Ba2Mn2OSb2 (space group P6_3/mmc, no. 194) by DFT-PBEsol (remark: not the ground state) => calculated density 5.834 g cm⁻³, average nearest-neighbor distance ⟨dNN⟩ 2.520 Å, a-axis length 4.644 Å, unit cell dimension c 19.63 Å, mean bond length between the Sb site and its 3 nearest neighbours 2.768 Å [experiment: a = 4.71, c = 20.04 Å]
BiO6Sr2V (space group P4/mmm, no. 123) by MACE-MPA-0 (machine-learned potential) (remark: not the ground state) => volume per atom 15 Å^3/atom
Ge2N8Si3Zr (space group C2, no. 5) by SevenNet-0 (machine-learned potential) => lowest zone-centre optic mode frequency (negative when imaginary) 111.4 1/cm
AgPb3 (space group I4/mmm, no. 139) by DFT-PBE => volume per atom 29 Å^3/atom
Ni2PtSi4Ti (space group Pm, no. 6) by PET-OMat-S (machine-learned potential) => volume per atom 14 Å^3/atom
Na2Sb2Se3Te (space group Pm, no. 6), (001) plane strained biaxially by -1% by DFT-PBEsol => lowest zone-centre optic mode frequency (negative when imaginary) 43.53 1/cm
ZrTa3Si4 (space group Pm), +3.6% shear strain between [001] and [010] by DFT-PBEsol => DOS within ~0.2 eV of EF 0.483 states/eV per atom, strain energy 8.931 meV per atom, tangential stress 5.131 GPa
O2Ti (anatase), [001] axis strained uniaxially by -2.25% by DFT-PBE => lowest zone-centre optic mode frequency (negative when imaginary) 110.0 1/cm, orientationally averaged electronic relative permittivity εr,∞ 6.734, isotropically averaged refractive index n(λ → ∞) 2.595, double refraction (ne − no) -0.103 [experiment: unstrained O2Ti (anatase, I41/amd): electronic permittivity = 6.25 (at 600 nm), refractive index = 2.554 (at 589 nm), size of the birefringence = 0.073 (at 589 nm)]